[PBEsol] hydroxylated (101) face of α-cristobalite SiO₂ with 4.9 OH nm⁻² present as single silanols, band of the Hf-O stretch of OH bonded to Hf (mixed with the bend of OH bonded to Hf; the lower in wavenumber of 2 such; 2 modes per cell) at the reacting site before the step Hf-O-H* + HfCl4 → Hf-O-HfCl3* + HCl (earlier: HfCl4 binds at O-H and loses Cl as HCl, then H2O replaces the grafted group's Cl with OH, releasing HCl (three times)), supercell cross-section 1.6 nm² (remark: not checked against measurements; rough, from few k-points): per-cell infrared absorption intensity summed over x and y in the surface plane = 440 km/mol